Simulation summary

[MACE-MPA-0 (machine-learned potential)] Ba2LaSbO6 (No. 12) (remark: without LO-TO splitting): highest-frequency Γ mode without LO–TO splitting = 682 cm^-1
[MACE-MPA-0 (machine-learned potential)] YSc5AlN7 (No. 160), -1% uniaxial strain parallel to [1-100] (remark: without LO-TO splitting): highest-frequency Γ mode without LO–TO splitting = 655 cm^-1